Computed values

Within DFT-r2SCAN, TiNb2Pd in #99 is found to have an intraband plasma frequency of 4.41 eV, a Fermi velocity vF (rms) of 3.99 ×10⁵ m/s, a figure of merit ρ0λ of 10.8 ×10⁻¹⁶ Ω m², a min. plasma freq. of 3.37 eV, a largest principal plasma frequency of 4.85 eV and a ρλ product along the best axis of 9.11 ×10⁻¹⁶ Ω m².